{"formula": "ordered Al0.75Ga0.25P0.5Sb0.5", "sg": "Pm", "xc": "SCAN", "remark": "doubtful: it includes the strain energy of another functional's geometry", "enthalpy of formation [eV atom⁻¹]": -0.35}